DFT results

- gas-phase reaction [ZrBr4]2 → 2 ZrBr4: ωB97M-V//PBE0-D3(BJ) (remark: not checked against measurements) dissociation enthalpy at 298 K 34.3 kJ mol⁻¹, reaction Gibbs free energy at 298 K and 1 bar -11 kJ mol⁻¹, reaction Gibbs free energy at 500 K and 1 bar -44 kJ mol⁻¹, reaction Gibbs free energy at 700 K and 1 bar -76 kJ mol⁻¹
- bixbyite In2O3 (space group Ia-3), La on In's site, C2-symmetric In site, neutral: r2SCAN + T-matrix (remark: not checked against measurements) frequency of resonant phonon scattering 2.1 THz
- gas-phase ion-pair formation e⁻ + CpH → Cp⁺ + H⁻ + e⁻, parent molecule: cyclopentadiene: r2SCAN-D4//ωB97X-D3(BJ) (remark: not checked against measurements) thermodynamic threshold energy at 0 K 10.77 eV
- pristine α-Al₂O₃(0001), surface Al atom (bonded to 3 O, and to Ru of the adsorbate; 0.5 Å above the adsorbate-free surface's top heavy atom) beside intact adsorbed Ru(EtCp)2, adsorbed at an areal density of 0.73/nm²: HSE06 ΔSCF on r2SCAN+rVV10 geometries (remark: its lab check passed, but had no case like this; its calibration, in a metal, may not carry over) Al 2p3/2 binding energy (referenced to the vacuum level of the adsorbate-free surface, calibrated to one measured line) 78.30 eV
- In-Ga-O in the amorphous phase (In:Ga at. ratio 1:2), O atom (neighbours Ga at 1.86 Å (which has 3 O), Ga at 1.88 Å (4 O), In at 2.25 Å (6 O); 2.88 Å from the defect) at an O vacancy (charge +1; the missing O was bonded to 1 In and 2 Ga; nearest metals Ga at 1.8 Å, Ga at 1.9 Å, In at 2.0 Å, Ga at 3.0 Å and Ga at 3.3 Å): r2SCAN (remark: not checked against measurements; a learned potential made the glass; this form is never the stable one in HSE06) ¹⁷O isotropic hyperfine coupling constant -60.1 MHz, ¹⁷O HFC tensor principal value of least magnitude -50.3 MHz, principal value of A(¹⁷O) with the second-largest magnitude -50.6 MHz, principal ¹⁷O HFCC (largest in magnitude) -79.3 MHz
- aqueous-phase Ta–O bond scission in the Ta₂O₅ cluster model TaO(OH)₂-OTaO(OH)₂ by CH3COOH, explicit solvation by 3 further H2O, 1 mol dm⁻³ etchant, mechanism in which the metal first coordinates the new ligand: ωB97M-V/SMD//B3LYP-D4 (remark: this method missed its lab check; includes the metal's uptake of water; the metal may hold too few waters; forms with a further bridge, which can be much lower, were left out) Gibbs energy ΔG of the post-reactive complex relative to the reactants at infinite separation (25 °C) -56.8 kJ mol⁻¹
- the gas-phase dissociative electron attachment e⁻ + SiHClBrI → SiClBrI⁻ + H: r2SCAN-D4//ωB97X-D3(BJ) (remark: not checked against measurements) thermodynamic threshold energy at 0 K 0.58 eV
- dimer-reconstructed Si(100)-(2×1) surface with each dimer atom capped by one H, etch step (*Si)2SiF2 + HF(g) + NH3(g) → (*Si)SiF3 + *SiH + NH3(g) (HF breaking the Si-Si back bond, with NH3 as the proton's relay; once the site has reacted with 1 HF), surface area of 1.18 nm² per cell: r2SCAN+rVV10 (remark: not checked against measurements) co-adsorption energy of both molecules before reaction (negative if bound) -1.04 eV, reaction energy ΔE = E(separated products) − E(separated reactants) -1.29 eV, energy of the adsorbed products relative to the separated reactants, before desorption -1.53 eV, desorption energy of the product molecule 0.24 eV
- Ir(111) with adsorbed CCHCHCHCC: RPBE//rev-vdW-DF2 (remark: the same calculation in rev-vdW-DF2 missed its lab check) energy of formation from CH₄(g) and H₂(g) 8.01 eV
- a Ga dangling bond (backed by two As and one O) with added H near the interface of Al2O3 on cation-terminated In0.5Ga0.5As(001), 0.4 Å into the In0.5Ga0.5As from interface 1, the upper cation-terminated (001) face of In0.5Ga0.5As against Al2O3: HSE06 (remark: one site in one model; a lower structure may be missing; not checked against measurements) binding energy (positive if bound) relative to interstitial H 7.3 Å into the In0.5Ga0.5As (Fermi level at the VBM of In0.5Ga0.5As) 0.61 eV, binding energy (positive if bound) relative to interstitial H 7.3 Å into the In0.5Ga0.5As (Fermi level at mid-gap of In0.5Ga0.5As) 1.13 eV, binding energy (positive if bound) relative to interstitial H 7.3 Å into the In0.5Ga0.5As (Fermi level at the CBM of In0.5Ga0.5As) 1.65 eV
- reaction Hf(N(CH3)2)2* + H* → Hf(N(CH3)2)* + HN(CH3)2* on Si-terminated HfSi(210) (axes b < c < a): harmonic transition-state theory on rev-vdW-DF2 (remark: this method missed its lab check on barriers; no saddle was found on the path) log10 of the reverse rate constant in s⁻¹ at 300 °C, per site at unit coverages 8.4
- clean Ru(0001), reaction Ta(NtBu)(NMe2)3 → C10H26N4Ta* + H* (by C-H scission; Ta(NtBu)(NMe2)3 = (tert-butylimido)tris(dimethylamido)tantalum) at a full inhibitor layer of (dimethylamino)trimethylsilane (bound by SiMe3(NMe2) → SiC5H14N* + ½ H2; 1.9 per nm²), 1.57 nm² slab cell, gas phase at 10 Pa: transition-state theory on r2SCAN+rVV10 (remark: not checked against measurements; an unconfirmed saddle; the inhibitors move aside, over an unknown barrier; with estimated vibrations) Arrhenius activation energy referenced to the adsorbed state at 250 °C 0.73 eV, log10 A (s⁻¹), reaction from the adsorbed state, 250 °C 8.8, log10[k(250 °C)/s⁻¹] for the adsorbed precursor state reacting 1.8, decadic logarithm of the reverse reaction rate constant, k in s⁻¹, at 250 °C 6.6, log10 of the reaction probability at 250 °C -15.9